First-principles data

CuHfPd [P4/mmm], (110) surface plane, 9.5 Å film / DFT (LDA) / electron work function 4.56 eV
N$_5$Sc$_4$Y [I4/m], (100) surface plane, 14.4 Å film / hybrid DFT (HSE06) / computed E$_g$ 1.23 eV
C$_4$O$_4$Ru [Ibam] / hybrid DFT (HSE06) / computed max. energy gap near E$_F$ 3.037 eV / computed occupied-unoccupied gap 3.037 eV
Hf2Mo3Si4 [P21/c] / DFT-PBEsol / incompressibility 206 GPa
BaO$_3$Ti [C2/c], (010) surface plane, 10.8 Å film / hybrid DFT (HSE06) / surface formation energy 0.54 J/m2
Mg$_2$S$_3$Te$_2$Zn$_3$ [R3m], (11$\bar{2}$0) surface plane, 6.1 Å film / MS1 / E$_{vac}$ − E$_{VBM}$ 5.70 eV
double perovskite Ba$_2$MoNiO$_6$ / PBEsol+U / computed E$_g$ 2.12 eV
MgRh$_4$Sr [F$\bar{4}$3m] / OFR2 / E$_f$ -0.16 eV atom⁻¹